Calculations on Mg(H2SO4)2(HSO4)2 in P21/c with r2SCAN+rVV10 yield a magnesium electric field gradient (Vzz) of 0.46 ×10²¹ V/m², a ηQ(Mg) of 0.81, a magnitude of the Mg quadrupole coupling constant of 2.20 MHz and a highest-frequency Mg NQR line of 0.602 MHz. Calculations on Al1 La2 Rh1 in Amm2, orthorhombic with r²SCAN yield a rhodium electric field gradient (Vzz) of 7.31 ×10²¹ V/m², a ηQ(Rh) of 0.15, an aluminum electric field gradient (Vzz) of -0.98 ×10²¹ V/m², a ηQ(Al) of 0.61, a magnitude of the Al quadrupole coupling constant of 3.49 MHz and a highest-frequency Al NQR line of 0.986 MHz.